formula & symmetry & theory & result \\
\hline
MgGaTe3 & P21/m & r²SCAN+rVV10 & elastic constant (C44) 11.2 GPa; elastic constant (C55) 11.4 GPa; elastic constant (C66) 10.5 GPa; elastic constant (C15) 1.1 GPa; elastic constant (C25) 1.1 GPa; elastic constant (C35) -1.1 GPa \\
Cd(SH)2 & P-1 & r²SCAN+rVV10 & electron density of states mass 0.31 m_e; effective density of conduction states at 300 K 4.3e+18 per cm³; distance to the next conduction band 1.18 eV; hole mass 0.92 m_e; hole density of states mass 1.2 m_e; effective density of valence states at 300 K 3.3e+19 per cm³ \\
Mg2Ir2Al & P4/mbm & DFT (r2SCAN) & electrons per atom (filled shells, Ir 5d) 8.4; band centre from the Fermi level (filled shells, Ir 5d) -3.05 eV; electrons per atom (filled shells, Al 3p) 2.5; band centre from the Fermi level (filled shells, Al 3p) -3.85 eV \\
SrPuGeO5 & C2/c & DFT (r2SCAN) & sizes of spin moments (with spin-orbit coupling, Pu) 3.29 μB; net spin moment (with spin-orbit coupling) 3.84 μB per formula unit \\